Within ωB97M-V//PBE0-D3(BJ), the gas-phase reaction [Zn(SiH3)2]2 → 2 Zn(SiH3)2 (remark: not checked against measurements) is found to have a Gibbs energy of reaction at 298 K and 1 bar of -12 kJ/mol.
Within r²SCAN, an O atom (bonded to 2 In and 1 Ga; 3.27 Å from the defect) at an O vacancy (charge +2; the missing O was bonded to 3 In; nearest metals In at 2.7 Å, In at 2.7 Å, Ga at 2.8 Å, In at 2.9 Å and In at 3.2 Å) in amorphous In-Ga oxide (In:Ga = 1:1) (remark: not checked against measurements; a learned potential made the glass; without the cell's charged background, about 0.2 eV higher per unit of positive charge; with the core hole its sign may differ) is found to have an initial-state O 1s binding-energy shift (relative to its element's mean in the defect-free film) of -0.30 eV and an initial-state O 1s binding-energy shift (relative to the same atom without the defect) of 0.16 eV.
A bismuth-for-nickel substitution (Bi$_\text{Ni}$) in nickel monoaluminide (Pm$\bar{3}$m) was studied in r²SCAN, where its Bader charge of Bi equals -1.22 e, its magnetic moment of Bi equals 0 μB, its relaxation volume equals 20.8 Å³, its shortest Bi-Al distance equals 2.72 Å and its shortest Bi-Ni distance equals 2.87 Å.
Within r²SCAN molecular dynamics, the molybdenum recoil atom in molybdenum disulfide (2H polytype, coordinated by 6 S, 150-atom supercell, T = 0 K, r2SCAN+rVV10 lattice parameters, recoil direction about 3° from [$\bar{1}$010] and 38° from the direction to a bonded neighbor, impact parameter 1.5 Å with the S atom 1.9 Å ahead, single trajectory at a recoil energy of 42.8 eV) is found to have a kinetic energy of the struck atom (at 765.1 fs) of 0.30 eV and a kinetic energy of the struck atom (at 1147.15 fs) of 0.04 eV.
the gas-phase ligand-exchange reaction SnCl$_{2}$ + SiH(CH$_{3}$)$_{3}$ → SnHCl + SiCl(CH$_{3}$)$_{3}$ was studied in ωB97X-D3(BJ), where its reaction entropy at 298 K and 1 bar equals -0.2 J/(mol K) and its zero-point contribution to the reaction enthalpy equals -5.4 kJ/mol.
An In atom (bonded to 5 O; 3.48 Å from the defect) at interstitial H (charge -1; as a hydroxyl; nearest metals Zn at 2.3 Å, Ga at 2.3 Å, In at 2.5 Å, Ga at 2.8 Å and Ga at 3.0 Å) in a-In–Ga–Zn–O with cation ratio In:Ga:Zn = 1:4:1 was studied in HSE06 on r²SCAN geometries (remark: such values missed their lab check, which had only other elements; a learned potential made the glass; metals trap two of the electrons, and in HSE06 such forms are almost never as stable as charge +1; the sign means little, as η is near 1), where its quadrupole coupling C_Q of ¹¹⁵In equals -130 MHz.
Within r²SCAN+rVV10, Zn:ZrO$_{2}$ in the antipolar Pbca phase, 3.12 cation% Zn, with compensating V_O on 1.56% of O sites (epitaxially strained to the (111) plane of the polar phase at +2% biaxial strain, in its own lowest-energy orientation, single Zr$_{31}$ZnO$_{63}$ SQS) is found to have a volume per cation site of 34.59 Å³ and a mean in-plane stress (positive if tensile) of 8.1 GPa.
Within rev-vdW-DF2, the band of the O-H stretch of hydrogen-bonded OH bonded to two Al and Ti (the higher in wavenumber of 2 such; one mode per cell) at the reacting site after the step O-SiMe3* + TiCl4 → O-TiCl3* + SiMe3Cl (earlier: SiMe3(NMe2) binds at O-H and loses NMe2 as HNMe2) on (0001)-oriented α-Al$_{2}$O$_{3}$ with a hydroxylated surface (15.3 bridging OH sites/nm²) (slab model with a cell area of 1.4 nm²) (remark: such values missed their lab check in r2SCAN+rVV10; the product may have lower forms) is found to have a harmonic wavenumber of 3329 cm-1.